[DFT (PBE)] CoNiPt2 (space group Pmmm), (110) facet, 8.6 Å thick: magnetic moment per atom = 0.84 Bohr magnetons per atom
[DFT (PBEsol)] cobalt, (110)-cut slab, thickness ≈ 9 Å, Ni substituted for the outermost Co: magnetic moment per atom = 1.39 Bohr magnetons per atom
[rVV10] nickel bromide (space group R-3m): magnetic moment per atom = 0.67 Bohr magnetons per atom
[DFT (PBE)] bcc Fe (space group Im-3m), (001) surface, 15.6 Å film: magnetic moment per atom = 2.48 Bohr magnetons per atom
[rSCAN] AgCrSTe (space group Cm): magnetic moment per atom = 0.76 Bohr magnetons per atom
[WC] CrPtTe2 (space group P-3m1), (11-20) facet, 8.3 Å thick: magnetic moment per atom = 0.80 Bohr magnetons per atom
[revTPSS] CrGeTe3, two-dimensional crystal: magnetic moment per atom = 0.60 Bohr magnetons per atom
[LDA (VWN)] FeRu (space group Pm-3m): magnetic moment per atom = 1.45 Bohr magnetons per atom
[DFT-LDA] Fe2MgO3 (space group I4/mmm): magnetic moment per atom = 1.33 Bohr magnetons per atom
[DFT (PBE)] Ba3EuO4 (space group Pm-3m): magnetic moment per atom = 0.87 Bohr magnetons per atom
[DFT (PBE)] Co2MnP2W (space group Pmn21): magnetic moment per atom = 0.53 Bohr magnetons per atom
[r²SCAN+rVV10] FeBr3 (space group R-3): magnetic moment per atom = 1.25 Bohr magnetons per atom
[WC] CuAu-type NiPt, (110) facet, 9.5 Å thick: magnetic moment per atom = 0.57 Bohr magnetons per atom
[DFT (PBEsol)] As3Cl3Mn2P2 (space group P31m), two-dimensional crystal, 1L: magnetic moment per atom = 0.80 Bohr magnetons per atom
[WC] L10 FeNi (space group P4/mmm), (110) facet, 8.7 Å thick: magnetic moment per atom = 1.68 Bohr magnetons per atom
[DFT-LDA] Co5Ni (space group P2/m), (001) facet, 6.0 Å thick: magnetic moment per atom = 1.50 Bohr magnetons per atom